* w-BN (P63mc): GW (G0W0 from PBE) theoretical band gap 6.74 eV; vs expt.: BN (hexagonal, P63/mmc): band gap = 6.4 eV (approximate)
* magnesium telluride (P63mc), pressurized to 1.5 GPa: HSE06@PBE theoretical band gap 3.30 eV; vs expt.: MgTe (phase not stated) at ambient pressure: band gap = 3.5 eV (approximate)
* perovskite yttrium chromite, FM: LDA (VWN)+U theoretical band gap 2.32 eV
* SnGe3Si2N8 (Pm), +3.6% isotropic strain within the (001) plane: DFT-r2SCAN theoretical band gap 2.28 eV
* Ta3LaO9 (C2/m), uniaxial ε_[010] = +2%, ε⊥ = 0: PBE0@PBE theoretical band gap 4.78 eV; vs expt.: unstrained Ta3LaO9 (perovskite): band gap = 3.87 eV
* HfSiO4 (P-421m): HSE06@PBE theoretical band gap 5.08 eV; vs expt.: HfSiO4 (amorphous): band gap = 6.0 eV
* eta carbide (Fe2C), FM: MS2 theoretical band gap 0.00 eV
* Ge5SiN8 (Pm), under uniaxial strain of +1.5% in the [010] direction: HSE06@PBE theoretical band gap 3.59 eV
* Cu4Ni3 (I4/mmm), pressurized to 16 GPa: DFT-r2SCAN theoretical band gap 0.00 eV
* ScBa2NbO6 (P4/mmm): HSE03 theoretical band gap 1.52 eV
* ZrHf3Se8 (C2/m), -0.8% isotropic strain within the (100) plane: PBE+D3(BJ) (remark: doubtful: the gap is so narrow that the bands may be crossed or inverted) theoretical band gap 0.10 eV
* Mo3Ti3Si5 (Cm), pressurized to 3 GPa: DFT-PBEsol theoretical band gap 0.00 eV